- Al(CH₃CH(CH₂)CH₃)Cl₂* → Al(CH₃CH(CH₂)CH₃)Cl* + Cl* on the Al-terminated Al₃Ti(110) surface: rev-vdW-DF2 (remark: this method missed its lab check) E_TS − E_IS, with the adsorbed reactant as initial state 0.21 eV, saddle-point energy with respect to the gaseous reactant -1.71 eV
- N_O in a-Ga₂O₃, Ga–O bond distances of 1.79, 1.86 and 1.98 Å at this oxygen site before the defect is introduced: DD-PBE0 (remark: a learned potential made the glass; not checked against measurements, and a related check on crystals missed; one site in one model) (+/−) CTL below the CBM 2.37 eV, (+/−) CTL above the VBM 2.36 eV
- precursor complex in the gas-phase ligand metathesis of CuI with Si₂H₆ giving CuH and SiH₃SiH₂I, spin singlet: ωB97X-D3(BJ) Cu-I internuclear distance for the bond broken in going from reactants to products 2.38 Å, Mayer bond index of the Cu-I bond that the reaction cleaves 1.06, Si-H internuclear distance for the bond broken in going from reactants to products 1.57 Å, Mayer bond index of the Si-H bond that the reaction cleaves 0.57, r_Cu–H (bond formed during the reaction) 1.63 Å, Mayer bond order (MBO) of the Cu–H bond created during the reaction 0.36
- low-cristobalite SiO₂(101) with 4.9 single silanol groups per square nanometre, reaction O-H* + Si(nPr)Cl3 → O-SiCl3* + C3H8 (first ligand exchange), periodic surface cell, 1.63 nm²: rev-vdW-DF2//r2SCAN+rVV10 (remark: not checked against measurements) reactant adsorption energy (negative if bound) -0.51 eV, reaction energy ΔE, separated reactants → separated products -1.13 eV, E_rxn at the most stable site found (separated products vs. separated reactants) -1.21 eV, reaction energy from separated reactants to adsorbed products, before desorption -1.39 eV, E_des of the gaseous product 0.26 eV
- Si₀.₅Ge₀.₅(100)-2×1 surface with one hydrogen atom bonded to each end of every dimer, reaction Ge-H* + PCl3 → Ge-Cl* + PHCl2, simulation cell cross-section 1.22 nm²: r2SCAN+rVV10 (remark: this method missed its lab check on barriers; a lower path may exist; one random arrangement of the alloy) activation barrier from the adsorbed state 1.20 eV, transition-state energy relative to the separated reactants 0.87 eV
- atomic I adsorbed on N-terminated ε-TaN(10-11): detailed balance with unit sticking on r2SCAN+rVV10//rev-vdW-DF2 (remark: the same calculation in rev-vdW-DF2 missed its lab check on binding energies) log₁₀ of the desorption rate coefficient in s⁻¹ at 200 °C -28.0, log₁₀ of the desorption rate coefficient in s⁻¹ at 300 °C -20.7, log₁₀ of the desorption rate coefficient in s⁻¹ at 400 °C -15.6
- gas-phase dissociative ionization e⁻ + SiMe2(OMe)2 → SiMe(OMe)2 + CH3⁺ + 2 e⁻: r2SCAN-D4//ωB97X-D3(BJ) (remark: not checked against measurements) thermochemical threshold E_th(0 K) 13.90 eV
- pristine W(110), reaction [C2H5O]* + Mo(NtBu)2(NMe2)2 → NMe2* + [C2H5O]Mo(NtBu)2(NMe2) (Mo(NtBu)2(NMe2)2 = bis(tert-butylimido)bis(dimethylamido)molybdenum) at a full inhibitor layer of ethanol (bound by EtOH → C2H5O* + ½ H2; 6.7 per nm²), less one molecule per cell,, 1.48 nm² periodic slab, gas held at 10 Pa: transition-state theory on r2SCAN+rVV10 (remark: not checked against measurements; a higher saddle may lie on the way; an inhibitor lifts off the surface, over an unknown barrier; an unconfirmed saddle; the reference layer relaxed to a lower form; the separated products may be too high; with estimated vibrations) log10 of the net turnover frequency in s⁻¹ at 150 °C, neglecting competing reactions -33.4, log10 of the net turnover frequency in s⁻¹ at 250 °C, neglecting competing reactions -28.3, log10 of the net turnover frequency in s⁻¹ at 350 °C, neglecting competing reactions -24.8
- wurtzite AlN co-doped with Zn (4.17% of cation sites) and Si (4.17% of cation sites), unstressed, one Al₄₄Zn₂Si₂N₄₈ SQS, uniform polarity inversion across the flat-layer hexagonal state: HSE06 on r2SCAN+rVV10 geometries (remark: not checked against measurements) polarization reversal barrier 249.7 meV per formula unit
- clean Ru(0001) vs. SiOCH modelled as methylated a-SiO₂ with 2.8 Si-CH₃/nm² and 1.4 OH/nm², initial uptake of bis(acetylacetonato)dicarbonylruthenium after the inhibitor (dimethylamino)trimethylsilane (100 Pa; a full layer wherever it stays), at 10 Pa precursor: transition-state theory on optB88-vdW//r2SCAN+rVV10 (no better than guessing on published processes) (remark: r2SCAN+rVV10 missed its lab check on sticking probabilities; first steps on ideal surfaces, not a film's selectivity; one patch of a glass that a learned potential made; the slab may have a lower form; this approach missed its lab check on selectivity; uptake on Ru(0001) is rough; uptake on SiOCH is rough) log10 of the uptake rate ratio of Ru(0001) to SiOCH at 150 °C 14.1
- aqueous cleavage of the Si-Si bond of Si(OH)-Si at a corner of a ten-atom cage cut from silicon and capped with H, as on a (111) face (a cluster model of silicon) by F⁻, extra explicit waters: 3, etchant: 1 M, mechanism: associative: ωB97M-V/SMD//B3LYP-D4 (remark: this method missed its lab check) ΔE‡_elec(gas) contribution to ΔG‡ (25 °C) -100.0 kJ/mol, solvation part of ΔG_act (continuum model, T = 25 °C) 108.9 kJ/mol, zero-point energy contribution to the Gibbs free energy of activation at 25 °C -4.0 kJ/mol, thermal enthalpy contribution to ΔG‡ at 25 °C -1.4 kJ/mol, −TΔ‡S (25 °C) 60.7 kJ/mol
- theta-copper dialuminide, Cd dopant on an Al site (CdAl): RPBE (remark: not checked against measurements) lowest principal elastic dipole moment (positive sign: defect expands the lattice) 3.1 eV, second-largest principal component of the elastic dipole tensor (positive if the defect expands the lattice) 3.8 eV, highest principal component of the elastic dipole tensor, P_max (positive for expansion of the host) 5.2 eV